[DFT-PBEsol] ordered W0.4Mo0.6(110) in I4/mmm, tetragonal, 4.4 Å film: work function = 4.6 eV
[HISS+SOC] HfPd2Cu(100) in I4/mmm, tetragonal, 9.8 Å film: work function = 4.1 eV
[DFT-HSE06] Ca2RhN2(001) in I4/mmm, tetragonal, 6.1 Å film: work function = 2.3 eV
[DFT-PBEsol] SrLa4Pt4(100) in I4/m, tetragonal, 9.5 Å film: work function = 3.1 eV
[DFT-PBEsol] BaPtZn3 in Cmc21, (010) surface, 6.0 Å film: work function = 2.9 eV
[DFT-PBEsol] Hf6ZnSn2, (10-10) film, about 13 Å thick (on the ordered crystal's own axes): work function = 4.1 eV
[BLYP] MoPd2Au2(10-10) in P-3m1, trigonal, 7.2 Å film: work function = 4.5 eV
[DFT-PBEsol] Pt2Ni3Sn4(11-20) in P3m1, trigonal, 8.3 Å film: work function = 4.6 eV
[r2SCAN+SOC] RhPt3(111) in Pm-3m, cubic, 6.7 Å film: work function = 5.6 eV
[r2SCAN+SOC] PtSbSe(11-20) in P3m1, trigonal, 11.7 Å film: work function = 5.0 eV
[DFT-r2SCAN] WTiO4(110) in I41md, tetragonal, 4.7 Å film: work function = 4.9 eV
[DFT-HSE06] BaPdAgZn, (11-20) film, about 9 Å thick, with Cu for the outermost Ag: work function = 3.1 eV
[DFT (LDA)] Mg4In2N(110) in I41/amd, tetragonal, 7.7 Å film: work function = 3.8 eV
[DFT-HSE06] HfTaC2(100) in P4/nmm, tetragonal, 9.6 Å film: work function = 3.7 eV
[DFT-PBEsol] MnAuCuAl(110) in F-43m, cubic, 8.6 Å film: work function = 4.6 eV
[r2SCAN+rVV10+SOC] Pt2AuSn4(0001) in R-3m, rhombohedral, 9.2 Å film: work function = 4.1 eV
[DFT-HSE06] CoPd4Al5 in P4/mmm, (101) surface, 11.6 Å film (remark: doubtful): work function = 4.3 eV
[BEEF-vdW] CaHgSn(10-10) in P63mc, hexagonal, 4.2 Å film: work function = 3.8 eV
[HSE03] HfVS2Se2, sheet (remark: doubtful: this k-mesh is coarse for a metal): work function = 6.2 eV
[HISS] Sc3AgIn2 in P4/mmm, (110) surface, 7.1 Å film: work function = 3.9 eV
[DFT-HSE06] Mg2B(11-20) in P-3m1, trigonal, 9.4 Å film: work function = 3.8 eV
[DFT-PBEsol] CaMg5Sn6(010) in C2/m, monoclinic, 21.5 Å film: work function = 3.8 eV
[optB88-vdW] ordered WSi1.5Ge0.5(010) in Amm2, orthorhombic, 4.6 Å film: work function = 4.7 eV
[DFT-HSE06] TiNiSi2(100) in P4/nmm, tetragonal, 10.7 Å film: work function = 4.5 eV